Computed values

revTPSS gives a Zr substitutional on Hf in L12 HfRh3 (on 1 of 8 sublattice sites) (remark: doubtful: it includes the strain energy of another functional's geometry) a substitution energy of 0.2 eV. optB86b-vdW gives a N substitutional on O (3-fold site) in tetragonal K3NbO8 (space group I-42m, tetragonal) (on 1 of 16 sublattice sites) (remark: doubtful: it includes the strain energy of another functional's geometry) a substitution energy of 2.8 eV. DFT-PBEsol predicts that a Sb substitutional on Pb in Cu3Au-type Pt3Pb (on 1 of 8 sublattice sites) has a substitution energy of -0.3 eV. DFT-PBEsol predicts that a Fe substitutional on Al (site 2 of 2) in triclinic Li9Al4 (space group P-1, triclinic) (on 1 of 8 sublattice sites) (remark: doubtful: it includes the strain energy of another functional's geometry) has a substitution energy of 2.1 eV. MACE-MPA-0 (machine-learned potential) gives a P substitutional on S (site 1 of 4) in monoclinic Mo3S4SeTe (space group Cm, monoclinic) (on 1 of 20 sublattice sites) (remark: doubtful: it includes the strain energy of another functional's geometry) a substitution energy of 1.5 eV. DFT-PBE predicts that V substituting for Cr in a sheet of CrMn2O6 (1 in 4) (remark: doubtful) has a substitution energy of -1.5 eV. DFT-PBEsol predicts that a Cl substitutional on O in monoclinic Ge2N2O (space group Cm, monoclinic) (on 1 of 6 sublattice sites) (remark: doubtful) has a substitution energy of 3.6 eV. rSCAN gives a Mo substitutional on Ta in rhombohedral Li2TaNbO6 (space group R3, rhombohedral) (on 1 of 4 sublattice sites) (remark: doubtful: it includes the strain energy of another functional's geometry) a substitution energy of 4.2 eV. DFT (LDA) predicts that P substituting for Ge in SnGeSi6 (space group P-42m) (1 in 4) has a substitution energy of 0.2 eV. DFT-PBEsol predicts that an Ag substitutional on Cu in cubic LiYCu4 (space group F-43m, cubic) (on 1 of 16 sublattice sites) has a substitution energy of 0.1 eV. PET-OMat-S (machine-learned potential) predicts that a Zn substitutional in cubic cobalt metal (Co) (space group Fm-3m, cubic) (on 1 of 27 sublattice sites) has a substitution energy of 0.0 eV. DFT (LDA) predicts that a Mo substitutional on Ta in cubic Ba2RuTaO6 (space group Fm-3m, cubic) (on 1 of 4 sublattice sites) (remark: doubtful: it includes the strain energy of another functional's geometry) has a substitution energy of 2.9 eV. BLYP predicts that a Cd substitutional in elemental silver (Ag) (on 1 of 27 sublattice sites) (remark: doubtful) has a substitution energy of -0.3 eV. DFT-r2SCAN predicts that a Na substitutional on Hf in rhombohedral HfZr3C3N (space group R3m, rhombohedral) (on 1 of 4 sublattice sites) (remark: doubtful: it includes the strain energy of another functional's geometry) has a substitution energy of 5.0 eV. rSCAN gives an As substitutional on Ge (site 4 of 4) in monoclinic ordered Ge0.8Si0.2 (space group C2/m, monoclinic) (on 1 of 24 sublattice sites) (remark: doubtful: it includes the strain energy of another functional's geometry) a substitution energy of 0.7 eV. DFT-PBE predicts that a Bi substitutional on Zr in hexagonal ZrSiC2 (space group P6_3mc, hexagonal) (on 1 of 8 sublattice sites) has a substitution energy of 4.4 eV. PBE+D3(BJ) predicts that an As substitutional on Se in trigonal NbMoS3Se (space group P3m1, trigonal) (on 1 of 4 sublattice sites) has a substitution energy of 1.5 eV. r2SCAN+D3(BJ)-ATM predicts that Zr substituting for Sc in ScTaO4 (space group Pnc2) (1 in 4) has a substitution energy of 1.6 eV. DFT-PBE predicts that a Mo substitutional on Zr (site 1 of 2) in monoclinic HfZr2TiSi4 (space group Pm, monoclinic) (on 1 of 8 sublattice sites) has a substitution energy of 1.5 eV. SevenNet-l3i5 (machine-learned potential) predicts that a N substitutional on C (next to 3 Nb and 3 Ti) in trigonal Ti3NbAl2C2 (space group P3m1, trigonal) (on 1 of 8 sublattice sites) has a substitution energy of -1.2 eV. DFT-r2SCAN predicts that Al substituting for Li in LiBa3N (space group P63/mmc) (1 in 6) has a substitution energy of -0.1 eV. DFT-PBEsol predicts that F substituting for O in delafossite CuInO2 (space group R-3m) (1 in 14) has a substitution energy of 0.3 eV. DFT-PBEsol gives a Ga substitutional on Zn (site 1 of 2) in rhombohedral Zn2HfSnO6 (space group R3, rhombohedral) (on 1 of 8 sublattice sites) a substitution energy of 0.7 eV. PBE+D3(BJ) gives a Bi substitutional on Se in hexagonal WSeTe (space group P-6m2, hexagonal) (on 1 of 8 sublattice sites) a substitution energy of 2.2 eV.